{"formula": "lithium metatitanate (Li2TiO3)", "sg": "No. 15", "case": "neutral Va_O (site 1 of 2), 36-atom supercell", "xc": "LAK", "remark": "doubtful", "net spin moment of the cell [μB]": 0.403, "largest spin moment on one atom [μB]": 0.166}
{"formula": "chalcopyrite zinc germanium phosphide", "sg": "No. 122", "case": "Si_Zn, 1 in every 8 substituted", "xc": "r²SCAN+SOC", "remark": "doubtful", "substitution energy [eV]": 2.19}
{"formula": "ordered GaAs0.8Sb0.2", "sg": "No. 119", "xc": "SevenNet-0 (machine-learned potential)", "lowest optical phonon at the zone centre (negative if imaginary) [cm⁻¹]": 44.82}
{"formula": "Ta3Ir2PdGaIn2", "sg": "Amm2", "xc": "PET-OMAD-S (machine-learned potential)", "bulk modulus [GPa]": 198}